Compound	Space group	Case	Theory	Remark	Result
pristine am-InGaZnO4 surface	-	surface In atom (bonded to 4 O, and to N of the adsorbate; 1.1 Å below the adsorbate-free surface's top heavy atom) beside intact adsorbed Zr(NMe2)4, coverage 0.86 per nm²	r2SCAN on r2SCAN+rVV10 geometries	one small patch, and a learned potential made the glass; partly dissociated, with a bond stretched by over 18%	Bader effective charge of indium in the ground state 1.82 e; Bader charge on In in the core-hole state, including the charge of the hole 2.23 e
bixbyite In2O3	#206	defect pair of a W-on-In substitution and an In vacancy defect, charge 0, on the In site with 6 O at 2.18 Å and the In site with 6 O at 2.13 to 2.23 Å, atom: In with 6 O at 2.09 to 2.45 Å, 3.4 Å from the defect	r²SCAN	-	ground-state partial charge on indium from Bader analysis 1.93 e; change in In Bader charge relative to the perfect crystal 0.00 e